DFT results

wurtzite AlN with Zn on 25% of the cation sites and Zr on 25% of the cation sites, stress-free, one quasi-random Al24Zn12Zr12N48 cell by LDA (remark: the same calculation in r2SCAN+rVV10 missed its lab check) -> optical permittivity perpendicular to c 6.26, optical permittivity along c 6.52